First-principles data

MnRuF6 (manganese ruthenium fluoride) [R-3, rhombohedral]; DFT (r2SCAN); largest atomic moment 4.00 μB; magnetisation 0.34 T
Cs2CoO3 (cesium cobalt oxide) [Cmcm, orthorhombic]; DFT-PBE; largest atomic moment 2.47 μB; magnetisation 0.00 T; lead of parallel spins over the best other order -277 meV per magnetic atom
intermetallic NpPtSn [F-43m, cubic]; r2SCAN+rVV10; largest atomic moment 3.48 μB; magnetisation 0.00 T; size of the spin polarisation at Fermi level 0.0 %; lead of parallel spins over the best other order -80.7 meV per magnetic atom
CuNpF6 [I4/m]; DFT (r2SCAN); largest atomic moment 2.55 μB; magnetisation 0.08 T; lead of parallel spins over the best other order -2 meV per magnetic atom
VFeB2 (vanadium iron boride) [Amm2, orthorhombic]; DFT (r2SCAN); largest atomic moment 2.02 μB; magnetisation 0.74 T; size of the spin polarisation at Fermi level 8 %; lead of parallel spins over the best other order 14 meV per magnetic atom
MnB4 [Pnnm]; DFT (r2SCAN); largest atomic moment 0.74 μB; magnetisation 0.00 T; size of the spin polarisation at Fermi level 0.0 %; lead of parallel spins over the best other order -15 meV per magnetic atom
YCrOTe2 [C2/m]; DFT (r2SCAN); largest atomic moment 3.19 μB; magnetisation 0.34 T; size of the spin polarisation at Fermi level 68 %; lead of parallel spins over the best other order 15 meV per magnetic atom
CeMg5As4 (cerium magnesium arsenide) [C2/m, monoclinic]; DFT-PBE; largest atomic moment 1.10 μB; magnetisation 0.07 T; size of the spin polarisation at Fermi level 68 %; lead of parallel spins over the best other order 1 meV per magnetic atom
NaTl3VCl6 (sodium thallium vanadium chloride) [R-3m, rhombohedral]; r2SCAN+U (remark: the magnetic order is undecided); largest atomic moment 2.50 μB; magnetisation 0.00 T; lead of parallel spins over the best other order 0.0 meV per magnetic atom
NiPoF6 [I4/m, tetragonal]; r2SCAN+U; largest atomic moment 1.75 μB; magnetisation 0.00 T; lead of parallel spins over the best other order -5.6 meV per magnetic atom
CaMnInO4 (calcium manganese indium oxide) [C2, monoclinic]; r2SCAN+U+rVV10; largest atomic moment 3.31 μB; magnetisation 0.00 T; lead of parallel spins over the best other order -4 meV per magnetic atom
TiFe5Si2 [R-3m]; r2SCAN+rVV10; largest atomic moment 2.83 μB; magnetisation 0.54 T; size of the spin polarisation at Fermi level 95 %; lead of parallel spins over the best other order 526 meV per magnetic atom
CsNaMn2As2 [P4/nmm]; r2SCAN+rVV10; largest atomic moment 4.09 μB; magnetisation 0.00 T; lead of parallel spins over the best other order -391 meV per magnetic atom
MnCrI5 (manganese chromium iodide) [C2/m, monoclinic]; r2SCAN+U; largest atomic moment 4.60 μB; magnetisation 0.36 T; lead of parallel spins over the best other order 1 meV per magnetic atom
K3OsO6 (potassium osmium oxide) [P2_1, monoclinic]; DFT (r2SCAN) (remark: the magnetic order is undecided); largest atomic moment 0.71 μB; magnetisation 0.07 T; lead of parallel spins over the best other order 0.0 meV per magnetic atom
Mo2Mn2O7F2 [Imm2, orthorhombic]; r2SCAN+U+rVV10; largest atomic moment 4.16 μB; magnetisation 0.00 T; lead of parallel spins over the best other order -7 meV per magnetic atom